Computed values

Calculations on the dissociation of adsorbed SiI₃CH₃ into adsorbed SiI₂CH₃ and I on Mo(110) with RPBE//rev-vdW-DF2 (remark: it probably has a faster way to split; no saddle, as the path falls straight to the products; a reactant or product has no intact minimum; further bonds break past the saddle) yield a barrier along the proposed path, relative to the gas-phase reactant of 0.11 eV.

With r2SCAN+rVV10//rev-vdW-DF2, we obtain for the HCOOH* → COOH* + H* step on the (0001) facet of Ru precovered with 2.9 TMM per nm² (1.02 nm² cell, tmm: trimethylenemethane) (remark: the same calculation in rev-vdW-DF2 missed its lab check on clean surfaces' barriers; the barrier may be far too high, as the top wasn't joined to the reactant; any barrier to entering the layer is left out; no saddle, as the path falls straight to the products) a barrier along the proposed path, relative to the gas-phase reactant of -0.30 eV.

With optB88-vdW//rev-vdW-DF2, we obtain for the reaction Co(tmeda)Cl2* → Co(tmeda)Cl* + Cl* on Co/Si-terminated CoSi(100) precovered with 2.6 N(CH3)2 per nm² (1.56 nm² cell, tmeda: tetramethylethylenediamine) (remark: the same calculation in rev-vdW-DF2 missed its lab check on clean surfaces' barriers; any barrier to entering the layer is left out; no saddle was found on the path) a barrier along the proposed path, relative to the gas-phase reactant of -2.14 eV.

With optB88-vdW//rev-vdW-DF2, we obtain for RuCl₂(CO)₃* → RuCl(CO)₃* + Cl* over Al-terminated RuAl(100) in the presence of 1.9 CH₃CH(CH₂)CH₃ per nm² (1.07 nm² cell) (remark: the same calculation in rev-vdW-DF2 missed its lab check on clean surfaces' barriers; no saddle was found on the path; the top lies below the separated reactants or products) a barrier along the proposed path, relative to the gas-phase reactant of -4.67 eV.